Computed values

When monoclinic SiAsCl$_{2}$ in C2/m is calculated with r²SCAN, the E$_{g}$^dir (r2SCAN starting bands) is 2.60 eV.
We ran rev-vdW-DF2 on Tl2MgCl2 in R-3m and found that its V/N is 28 Å^3/atom.
When tetragonal LuCuSb$_{2}$ in P4/nmm is calculated with r²SCAN, the formation energy per atom is -0.6 eV/atom.
When cubic CaCd$_{3}$ in Pm$\bar{3}$m is calculated with GGA-PBEsol, the crystal density is 6.62 g/cm3 and the total density of states (TDOS) at E$_{F}$ is 0.53 per eV per atom.
When tetragonal BaPtAg$_{3}$ in I4mm is calculated with PBEsol with the coupling to phonons, the electronic heat capacity coefficient γ$_{el}$ is 5.39 mJ/(mol K²).
When monoclinic Zn$_{4}$Te$_{5}$ in C2 is calculated with r2SCAN+rVV10, the V/N is 29 Å^3/atom.
When orthorhombic Sr$_{3}$CaTl$_{2}$N$_{2}$ in Amm2 (wavelength: 830, thickness: 10) is calculated with r2SCAN, from the optical spectrum, the conduction-electron plasma energy is 2.76 eV.
When SrRhH2 in P4/mmm is calculated with r²SCAN, the magnetic moment is 0.0 μB/atom.